Calculated properties

With r²SCAN+rVV10, we obtain for trigonal MoHfSe₃Te (P3m1, #156) (shear strain of +2.25% between the [112̄0] and [0001] directions) a mean density of states in a window of roughly ±0.2 eV centred on EF of 0.282 states/eV per atom, a strain energy of 0.351 meV atom⁻¹ and a shearing stress (τ) of 0.191 GPa.